Calculated properties

HSE06-D3//r2SCAN+rVV10 predicts that SiH3Cl adsorbed on bare Ge(100), with buckled dimers (p(2×2)) (coverage 0.78 per nm², reacted: split into SiH3 (on Ge) and Cl (on Ge), 1 Si-Cl bond opened) (remark: the same calculation in r2SCAN+rVV10 missed its lab check; other products may be lower) has an adsorption energy with surface reaction, referenced to the gas-phase molecule (exothermic negative) of -1.62 eV.
RPBE-D3//r2SCAN+rVV10 gives trisilylamine adsorbed on bare amorphous InGaZnO4 (coverage 0.86 per nm², reacted: split into Si3NH8 (on O and Zn) and H (on Ga), 1 Si-H bond opened) (remark: not checked against measurements; one small patch, and a learned potential made the glass; other products may be lower) an adsorption energy with surface reaction, referenced to the gas-phase molecule (exothermic negative) of -2.60 eV.
rev-vdW-DF2//r2SCAN+rVV10 gives BCl3/fluorinated rutile-SnO2(110) (F_t 4.7 nm⁻², F_br 4.7 nm⁻²) (coverage 0.78 per nm², reacted: split into BFCl2 (with F from the surface, unbound) and Cl (on Sn), 1 B-Cl bond opened) (remark: not checked against measurements; depends on the slab's thickness; other products may be lower) an adsorption energy with surface reaction, referenced to the gas-phase molecule (exothermic negative) of -1.10 eV.
ωB97M-V//r2SCAN+rVV10 gives adsorbed SiH2 on amorphous SiO2 at an OH coverage of 4.1 groups per nm² (coverage 0.69 per nm², reacted: its Si on 1 O and 1 Si, inserted into a surface bond, and in the surface 1 Si-O bond opened) (remark: the same calculation in r2SCAN+rVV10 missed its lab check; one small patch, and a learned potential made the glass; the surface is metastable, as it has a lower form; other products may be lower) an adsorption energy with surface reaction, referenced to the gas-phase molecule (exothermic negative) of -2.88 eV.
RPBE predicts that F2 adsorbed on the clean Pt(111) surface (coverage 0.94 per nm², reacted: split into 2 × F (on Pt), 1 F-F bond opened) (remark: the same calculation in r2SCAN+rVV10 missed its lab check) has an adsorption energy with surface reaction, referenced to the gas-phase molecule (exothermic negative) of -3.38 eV.
HSE06-D3//r2SCAN+rVV10 predicts that XeF2/H/Si0.5Ge0.5(100)-(2×1) with 1 ML H, i.e. one H per surface dimer atom (coverage 0.82 per nm², reacted: split into Xe (unbound), F (on Si) and F (on Ge), 2 Xe-F bonds opened) (remark: not checked against measurements; one random arrangement of the alloy; other products may be lower) has an adsorption energy with surface reaction, referenced to the gas-phase molecule (exothermic negative) of -5.94 eV.
rev-vdW-DF2 gives Si2Cl6/(2×2)-O/Ru(0001) with a quarter monolayer of hcp-site O (coverage 0.99 per nm², reacted: split into Si2Cl4 (on O and Ru) and 2 × Cl (on Ru), 2 Si-Cl bonds opened) (remark: not checked against measurements; other products may be lower) an adsorption energy with surface reaction, referenced to the gas-phase molecule (exothermic negative) of -3.59 eV.
r2SCAN+rVV10 predicts that N2O adsorbed on bare Co(0001) (coverage 1.19 per nm², reacted: split into N2 (on Co) and O (on Co), 1 N-O bond opened) (remark: this method missed its lab check; other products may be lower) has an adsorption energy with surface reaction, referenced to the gas-phase molecule (exothermic negative) of -3.82 eV.
RPBE-D3//r2SCAN+rVV10 predicts that HfCp2Me2 adsorbed on bare α-MoO3(010) (coverage 0.77 per nm², reacted: its Hf on 1 O, rearranged, and in the adsorbate 1 Hf-C bond opened and 1 Hf-H and 1 C-C bonds formed) (remark: not checked against measurements; electrons probably enter the slab's conduction band, so it's sensitive to the cell and method; other products may be lower) has an adsorption energy with surface reaction, referenced to the gas-phase molecule (exothermic negative) of -2.88 eV.
HSE06-D3//r2SCAN+rVV10 predicts that HfI4 adsorbate on a fluorinated m-HfO2(-111) slab, 18.3 F atoms/nm² (coverage 0.76 per nm², reacted: split into HfI3 (on F) and I (on Hf), 1 Hf-I bond opened) (remark: not checked against measurements; the surface is metastable, as it has a lower form; other products may be lower) has an adsorption energy with surface reaction, referenced to the gas-phase molecule (exothermic negative) of -1.94 eV.
vdW-DF2 gives SiH2Cl2 adsorbed on the clean Rh(111) surface (coverage 1.01 per nm², reacted: split into SiCl2 (on Rh) and 2 × H (on Rh), 2 Si-H bonds opened) (remark: the same calculation in r2SCAN+rVV10 missed its lab check) an adsorption energy with surface reaction, referenced to the gas-phase molecule (exothermic negative) of -1.74 eV.
ωB97M-V//r2SCAN+rVV10 predicts that CF2 on the Si(100)-(2×1):H surface, one H on every dimer atom (coverage 0.85 per nm², reacted: CHF2 (with H from the surface, on Si)) (remark: not checked against measurements; other products may be lower) has an adsorption energy with surface reaction, referenced to the gas-phase molecule (exothermic negative) of -2.56 eV.
HSE06-D3//r2SCAN+rVV10 predicts that H2O2/H:4H-SiC(0001), with each top-layer Si bonded to a single H (coverage 1.02 per nm², reacted: split into OH (with H from the surface, on Si) and OH2 (unbound), 1 O-O and 1 O-H bonds opened and 1 O-H bond formed) (remark: not checked against measurements; other products may be lower) has an adsorption energy with surface reaction, referenced to the gas-phase molecule (exothermic negative) of -4.93 eV.
ωB97M-V//r2SCAN+rVV10 gives SiCl2 on beta-Si3N4 (0001) having 6.0 NH2/nm² plus 6.0 NH/nm² (coverage 0.67 per nm², reacted: SiNH2Cl2 (with NH2 from the surface, on Si)) (remark: not checked against measurements; other products may be lower) an adsorption energy with surface reaction, referenced to the gas-phase molecule (exothermic negative) of -1.72 eV.
r2SCAN+rVV10 gives AlEt3 adsorbed on Mo(110), with half a layer of O in threefold hollows (2×1) (coverage 0.89 per nm², reacted: split into AlC4H10 (on O) and C2H5 (on Mo), 1 Al-C bond opened) (remark: not checked against measurements; counts from the monomer, though the vapour can be largely dimers; other products may be lower) an adsorption energy with surface reaction, referenced to the gas-phase molecule (exothermic negative) of -2.99 eV.
vdW-DF2 gives H2S on the clean W-terminated WC(0001) surface (coverage 1.14 per nm², reacted: split into S (on W) and 2 × H (on W), 2 S-H bonds opened) (remark: the same calculation in r2SCAN+rVV10 missed its lab check; other products may be lower) an adsorption energy with surface reaction, referenced to the gas-phase molecule (exothermic negative) of -4.31 eV.
rev-vdW-DF2//r2SCAN+rVV10 predicts that SiMe3(NMe2) adsorbed on hydroxylated anatase TiO2(001), with 4.7 terminal OH per nm² (coverage 0.78 per nm², reacted: SiC5H16N (with H from the surface, unbound)) (remark: not checked against measurements; the real surface's reconstruction is left out; other products may be lower) has an adsorption energy with surface reaction, referenced to the gas-phase molecule (exothermic negative) of -1.27 eV.
vdW-DF2 gives GaMe3 adsorbed on TiN(111), with a full layer of O in the places of the next N (coverage 1.08 per nm², reacted: split into GaC2H6 (on O) and CH3 (on Ti), 1 Ga-C bond opened) (remark: not checked against measurements; an idealized termination; other products may be lower) an adsorption energy with surface reaction, referenced to the gas-phase molecule (exothermic negative) of -1.57 eV.
r2SCAN+rVV10 gives SF4 on an initially clean (111) surface of CoSi2, topmost layers Si-Co-Si (coverage 0.91 per nm², reacted: split into SF (on Co and Si) and 3 × F (on Si), 3 S-F bonds opened) (remark: not checked against measurements; other products may be lower) an adsorption energy with surface reaction, referenced to the gas-phase molecule (exothermic negative) of -7.48 eV.
RPBE-D3//r2SCAN+rVV10 predicts that MoF6 on bare beta-Ga2O3(010) (coverage 0.73 per nm², reacted: split into MoF4 (on Ga and O) and 2 × F (on Ga), 2 Mo-F bonds opened) (remark: not checked against measurements; the surface is metastable, as it has a lower form; other products may be lower) has an adsorption energy with surface reaction, referenced to the gas-phase molecule (exothermic negative) of -3.98 eV.
r2SCAN+rVV10 predicts that GaMe3 adsorbed on fluorinated bixbyite In2O3(111), with 10.1 F per nm² (coverage 0.56 per nm², reacted: split into GaC2H6 (on F) and CH3 (on In), 1 Ga-C bond opened) (remark: not checked against measurements; one of several forms of this termination; other products may be lower) has an adsorption energy with surface reaction, referenced to the gas-phase molecule (exothermic negative) of -2.47 eV.
vdW-DF2 gives HF(ads) on bare cubic-phase TaN(100), distorted (coverage 0.65 per nm², reacted: split into F (on Ta) and H (on Ta), 1 F-H bond opened) (remark: the same calculation in r2SCAN+rVV10 missed its lab check; the clean slab has a lower form in this method; the thin slab distorts; the surface is metastable, as it has a lower form) an adsorption energy with surface reaction, referenced to the gas-phase molecule (exothermic negative) of -2.84 eV.
r2SCAN+rVV10 gives RuO4 adsorbed on the clean Ta(110) surface (coverage 0.81 per nm², reacted: split into RuO (on Ta) and 3 × O (on Ta), 3 Ru-O bonds opened) (remark: this method missed its lab check) an adsorption energy with surface reaction, referenced to the gas-phase molecule (exothermic negative) of -16.89 eV.
r2SCAN+rVV10 gives SF6 on clean GaN(10-10) (coverage 1.01 per nm², reacted: split into SF3 (on N), F (on N) and 2 × F (on Ga), 3 S-F bonds opened) (remark: not checked against measurements; other products may be lower) an adsorption energy with surface reaction, referenced to the gas-phase molecule (exothermic negative) of -2.50 eV.
ωB97M-V//r2SCAN+rVV10 gives SiH2Cl2 on clean In0.5Ga0.5As(110) (coverage 0.69 per nm², reacted: split into SiH2Cl (on As) and Cl (on Ga), 1 Si-Cl bond opened) (remark: the same calculation in r2SCAN+rVV10 missed its lab check; the alloy is an ordered stand-in; other products may be lower) an adsorption energy with surface reaction, referenced to the gas-phase molecule (exothermic negative) of -1.30 eV.
r2SCAN+rVV10 gives SiCl4 on a fluorinated monoclinic ZrO2(001) slab with 7.5 F in bridging sites per nm² (coverage 0.93 per nm², reacted: split into SiCl3 (on O and Zr) and Cl (on Zr), 1 Si-Cl bond opened) (remark: not checked against measurements; other products may be lower) an adsorption energy with surface reaction, referenced to the gas-phase molecule (exothermic negative) of -1.58 eV.
r2SCAN+rVV10 predicts that the HfI4/α-Al2O3(0001) adsorption system, bare surface (coverage 0.73 per nm², reacted: split into HfI3 (on Al and O) and I (on Al), 1 Hf-I bond opened) (remark: not checked against measurements; other products may be lower) has an adsorption energy with surface reaction, referenced to the gas-phase molecule (exothermic negative) of -5.23 eV.
vdW-DF2 gives NH2 adsorbed on the clean Ti(0001) surface (coverage 0.84 per nm², reacted: split into NH (on Ti) and H (on Ti), 1 N-H bond opened) (remark: the same calculation in r2SCAN+rVV10 missed its lab check; other products may be lower) an adsorption energy with surface reaction, referenced to the gas-phase molecule (exothermic negative) of -5.71 eV.
rev-vdW-DF2//r2SCAN+rVV10 predicts that SiH2Cl2 on hydroxylated wz-ZnO(10-10) (3.0 terminal OH, 3.0 bridging OH, 3.0 H2O per nm²) (coverage 0.75 per nm², reacted: split into SiOH3Cl (with OH from the surface, unbound) and Cl (on Zn), 1 Si-Cl bond opened) (remark: not checked against measurements; other products may be lower) has an adsorption energy with surface reaction, referenced to the gas-phase molecule (exothermic negative) of -1.49 eV.
rev-vdW-DF2 predicts that Si2H6 adsorbed on Ir(111), with a quarter layer of O in fcc hollows (2×2) (coverage 0.98 per nm², reacted: split into SiOH (with O from the surface, on Ir), 4 × H (on Ir) and SiH (on Ir and O), 4 Si-H and 1 Si-Si bonds opened) (remark: not checked against measurements) has an adsorption energy with surface reaction, referenced to the gas-phase molecule (exothermic negative) of -6.46 eV.
rev-vdW-DF2//r2SCAN+rVV10 gives TaCl5 on the hydroxylated (111) surface of cubic bixbyite Y2O3, 3.1 bridging OH nm⁻² (coverage 0.52 per nm², reacted: split into TaCl4 (on O and Y) and Cl (on Y), 1 Ta-Cl bond opened) (remark: not checked against measurements; other products may be lower) an adsorption energy with surface reaction, referenced to the gas-phase molecule (exothermic negative) of -4.11 eV.
ωB97M-V//r2SCAN+rVV10 gives CF2 on clean AlN(10-10) (coverage 1.08 per nm², reacted: split into CF (on Al and N) and F (on Al), 1 C-F bond opened) (remark: not checked against measurements; other products may be lower) an adsorption energy with surface reaction, referenced to the gas-phase molecule (exothermic negative) of -4.90 eV.